We ran r²SCAN+rVV10 on the band of the N-H stretch of weakly hydrogen-bonded NH bonded to two Si (mixed with the N-H stretch of hydrogen-bonded NH bonded to two Si; one mode per cell) at the reacting site after the step Mo(CO)6 → Mo(CO)5* + CO on β-Si3N4(0001) (NH2: 6.0 nm⁻², NH: 6.0 nm⁻²) (computational cell 1.5 nm² in area) (remark: not checked against measurements; the product may have lower forms) and found that its infrared intensity I⊥ (per cell, field perpendicular to the surface plane) is 0.1 km/mol.
When the band of the Ge-H stretch of GeH2 bonded to two Si (the lower in wavenumber of 2 such; one mode per cell) at the reacting site before the step Cl* + H* → HCl(g) (with both atoms from the first of two neighbouring top atoms that aren't dimerised (SiH-Cl and GeH-H); each site atom also has an outer H) on Si(001)-(2×1) slab with the remaining surface sites passivated by hydrogen (computational cell 2.4 nm² in area) is calculated with PBEsol (remark: not checked against measurements), the infrared intensity I⊥ (per cell, field perpendicular to the surface plane) is 5.3 km/mol.
When the band of the O-H stretch of weakly hydrogen-bonded OH bonded to Si (one mode per cell) at the reacting site after the step O-H* + SiMe3Cl → O-SiMe3* + HCl on amorphous SiO2 surface carrying 4.1 × 10¹⁴ OH/cm² (computational cell 1.5 nm² in area) is calculated with rev-vdW-DF2 (remark: not checked against measurements; one small patch, and a learned potential made the glass; the product may have lower forms), the infrared intensity I⊥ (per cell, field perpendicular to the surface plane) is 7.0 km/mol.